First-principles data

DFT (r2SCAN) run on N on O's site near the interface of amorphous SiO2 on amorphous InGaZnO4, 2.5 Å into the amorphous InGaZnO4 from interface 1, at a site bonded to 1 Ga + 1 In + 1 Zn (remark: one site in one model; a metastable level in HSE06; the glass itself may hold the carrier; the same calculation in HSE06 missed its lab check) finished: thermodynamic charge-state transition energy (0/-1) measured from the valence band top of amorphous InGaZnO4 = 0.88 eV